Computed values

With r²SCAN, we obtain for Ti substituting for Co at the Σ3 (112)[1-10] symmetric tilt grain boundary in fluorite CoSi2 (0.96 solute atoms per nm²) (remark: not checked against measurements) a lowest segregation energy relative to the same kind of site in bulk CoSi2 (negative if bound) of -0.50 eV.